Computed values

crystal  symmetry  system  method  remark  result
AlInIr$_{6}$  P4/mmm, no. 123  $\mathrm{Au_{Ir}}$ defect (next to 4 In and 8 Ir), 1 in 24  PBEsol  -  electronic density of states near the Fermi level (within about 0.4 eV) 0.959 states/eV per atom
Cu4Zn3  R-3  -  r2SCAN  -  electronic density of states near the Fermi level (within about 0.4 eV) 0.250 states/eV per atom
Ag$_{2}$AuRbSe$_{2}$  C2/m, no. 12  -  vdW-DF  doubtful: it relaxed to a cell whose proportions differ from the given one's by over 8%  hole conductivity effective mass (directional harmonic mean) 0.620 mₑ; G$_{H}$ 9.44 GPa; Young's modulus (Voigt–Reuss–Hill average) 24.20 GPa; highest phonon frequency at q = 0 for the cell used in the calculation 241.7 cm⁻¹; RbAg$_{3}$Se$_{2}$–RbAu$_{3}$Se$_{2}$ mixing energy (P-3m1 endmembers as reference) -14.33 meV atom⁻¹; VRH Poisson's ratio 0.282
AuC$_{2}$Li(11-20) surface  P-6m2, no. 187  16.9 Å film  TASK  -  ionization energy 6.03 eV
AsBaNb  P4/nmm, no. 129  $\mathrm{Va_{As}}^{0}$ defect, 48-atom cell, from the pure elements  BEEF-vdW  doubtful: it includes the strain energy of another functional's geometry  formation enthalpy 4.22 eV
CN$_{3}$Nb$_{8}$  P-3m1, no. 164  $\mathrm{C_{N}}^{0}$ defect (site 2 of 2), 48-atom cell  HSE12s  -  electronic density of states near the Fermi level (within about 0.4 eV) 0.360 states/eV per atom
Ge$_{4}$PdPtV$_{6}$  Pm, no. 6  -  r2SCAN  -  volume per atom 14.1 Å3/atom
CuRu$_{6}$Ta$_{5}$(001) surface  Immm, no. 71  19.7 Å film  r2SCAN  -  electronic density of states near the Fermi level (within about 0.2 eV) 0.522 states/eV per atom
Mo$_{3}$Se$_{5}$Te$_{3}$Ti  P1, no. 1  $\mathrm{Va_{Mo}}^{0}$ defect (site 1 of 3), 24-atom cell, from the pure elements  HSE06  doubtful: it includes the strain energy of another functional's geometry  formation enthalpy 4.89 eV
rock-salt HfN  Fm-3m  -  SCAN+rVV10  -  electronic density of states near the Fermi level (within about 0.4 eV) 0.276 states/eV per atom
AlMn(110) surface  Pm-3m, no. 221  14.4 Å film  optB86b-vdW  doubtful: it includes the strain energy of another functional's geometry  surface energy σ 2.04 J m-2
Ge$_{2}$Nb$_{2}$ScY  P4mm, no. 99  $\mathrm{Va_{Ge}}^{0}$ defect (next to 4 Nb, 1 Sc and 4 Y), 24-atom cell, from the pure elements  PET-OMAD-S (machine-learned potential)  -  formation enthalpy 3.64 eV